Calculated properties

Crystal; Case; Functional; Remark; Energy of the transition state with respect to the separated reactants [eV]; E_TS − E_IS, with the adsorbed state as initial state (IS) [eV]
OH- and NH-terminated β-Si₃N₄(0001) (6.0 OH/nm², 6.0 NH/nm²); "reaction O-[C4H12NSi]* + Hf(NMe2)4 → O-Hf(NMe2)3* + [C4H12NSi]NMe2 (Hf(NMe2)4 = tetrakis(dimethylamido)hafnium) at a full inhibitor layer of bis(dimethylamino)dimethylsilane (bound by SiMe2(NMe2)2 + H* → SiC4H12N* + C2H7N; 2.0 per nm²), in-plane cell area 1.50 nm²"; r²SCAN+rVV10; "not checked against measurements; from a constrained structure, not a true saddle; the slab has a lower form"; 2.85; 3.42